NiMoO4 (space group Cmcm, no. 63) was studied in r2SCAN+U, where its bulk modulus K equals 75 GPa. NaCeP2Se6 (space group P21/c, no. 14) was studied in r2SCAN+rVV10, where its dNN(P–Se) equals 2.16 Å, its dNN(Ce–Se) equals 3.05 Å and its dNN(Na–Se) equals 3.07 Å. Within r2SCAN meta-GGA, RbPH2 (space group C2/c, no. 15) is found to have an Eg (r2SCAN, no SOC) of 2.48 eV. Sc4Hf4Zr (space group C2/m) was studied in r2SCAN meta-GGA, where its principal component of the electric field gradient at the zirconium site equals 9.44 ×10²¹ V/m², its Zr-site field-gradient asymmetry parameter equals 0.27, its abs(CQ) for Zr equals 40.2 MHz and its position of the highest-frequency peak in the zirconium NQR spectrum equals 11.9 MHz.